La2ThSi3O11 (space group Pn-3, #201), along: 1 0 0; r²SCAN; ideal tensile strength along ⟨100⟩: 14.1 GPa; elongation at peak tensile stress: 28 %
Cu20Be6Si (space group Fm-3m, #225), along: 1 0 0; r²SCAN; ideal tensile strength along ⟨100⟩: 21.3 GPa; elongation at peak tensile stress: 21 %